MS2 gives BAl3P3Sb [P3m1] a DOS within ~0.2 eV of E<sub>F</sub> of 0.129 states/eV per atom.
r2SCAN meta-GGA predicts that YPd [Cmcm, No. 63] has a DOS within ~0.2 eV of E<sub>F</sub> of 0.662 states/eV per atom and a ⟨v<sub>F</sub>⟩ of 4.844 10⁵ m/s.
DFT (PBEsol) gives LaZnAl [Imm2] a DOS within ~0.2 eV of E<sub>F</sub> of 0.507 states/eV per atom.
r2SCAN meta-GGA gives La<sub>3</sub>SnO [Pm-3m, No. 221] a DOS within ~0.2 eV of E<sub>F</sub> of 0.933 states/eV per atom, a direction-averaged Drude plasma frequency of 4.750 eV and a (ρλ)_avg over directions of 11.04 10⁻¹⁶ Ω m².
r2SCAN meta-GGA predicts that VPd<sub>3</sub> [Pm-3m, No. 221] (under uniaxial strain of +1.5% in the [111] direction) (remark: not the ground state) has a DOS within ~0.2 eV of E<sub>F</sub> of 0.876 states/eV per atom, a ⟨v<sub>F</sub>⟩ of 2.926 10⁵ m/s, a spin polarisation of the electronic states near the Fermi level of 59.17 %, a largest local spin magnetic moment μ<sub>spin</sub> of 1.726 μB, an elastic strain energy of 2.983 meV per atom and a σ<sub>uniaxial</sub> (tensile > 0) of 4.119 GPa.
r2SCAN+SOC gives MnAl2 [P4/mmm] (on the lattice of MnGa2) a DOS within ~0.2 eV of E<sub>F</sub> of 0.439 states/eV per atom, a largest local spin magnetic moment μ<sub>spin</sub> of 2.253 μB and a maximum magnitude of the site-projected orbital moment of 0.003 μB.
rev-vdW-DF2 predicts that Li<sub>2</sub>PdSb [F-43m, No. 216] has a DOS within ~0.2 eV of E<sub>F</sub> of 0.330 states/eV per atom and a ⟨v<sub>F</sub>⟩ of 7.754 10⁵ m/s.
rMS-RPBEl predicts that AlPd3 [Pm-3m] has a DOS within ~0.2 eV of E<sub>F</sub> of 0.792 states/eV per atom and a ⟨v<sub>F</sub>⟩ of 3.609 10⁵ m/s.
DFT (PBEsol) gives TaSnSe2 [P-6m2] a DOS within ~0.2 eV of E<sub>F</sub> of 0.365 states/eV per atom, a ⟨v<sub>F</sub>⟩ of 5.222 10⁵ m/s, a Hill-averaged shear modulus G<sub>H</sub> of 25.16 GPa, a VRH Young's modulus of 67.48 GPa, a second-order elastic constant C<sub>11</sub> of 142.7 GPa and a second-order elastic constant C<sub>12</sub> of 37.85 GPa.
HSE06+D3(BJ) gives Lu<sub>5</sub>N<sub>4</sub> [R-3m, No. 166] (lattice parameters set to Sc<sub>5</sub>N<sub>4</sub> values) a DOS within ~0.2 eV of E<sub>F</sub> of 0.207 states/eV per atom.
BLYP gives TaRu<sub>5</sub>Al<sub>4</sub> [P4/mmm, No. 123] a DOS within ~0.2 eV of E<sub>F</sub> of 0.631 states/eV per atom.
DFT (PBEsol) predicts that TiCu<sub>5</sub> [Cmmm, No. 65] has a DOS within ~0.2 eV of E<sub>F</sub> of 0.764 states/eV per atom, a Hill-averaged shear modulus G<sub>H</sub> of 50.71 GPa, a VRH Young's modulus of 137.5 GPa, a Poisson's ratio (Voigt–Reuss–Hill average) of 0.356, a longitudinal sound velocity v<sub>l</sub> (polycrystalline) of 5.219 km/s and a S-wave velocity of the polycrystalline material of 2.470 km/s.
HSE06 hybrid DFT gives Sc<sub>4</sub>Al<sub>2</sub>CN [P-3m1, No. 164] (lattice parameters set to Sc<sub>4</sub>Ga<sub>2</sub>CN values) a DOS within ~0.2 eV of E<sub>F</sub> of 0.348 states/eV per atom.
r2SCAN meta-GGA predicts that Tl<sub>4</sub>Pt<sub>2</sub>S<sub>2</sub>TeSe [Cm, No. 8] has a DOS within ~0.2 eV of E<sub>F</sub> of 0.064 states/eV per atom.
r2SCAN+rVV10 predicts that MoSeTe [P-3m1] has a DOS within ~0.2 eV of E<sub>F</sub> of 0.400 states/eV per atom.
r2SCAN meta-GGA predicts that Mn<sub>3</sub>N [P-6m2, No. 187] has a DOS within ~0.2 eV of E<sub>F</sub> of 0.657 states/eV per atom and a ⟨v<sub>F</sub>⟩ of 3.426 10⁵ m/s.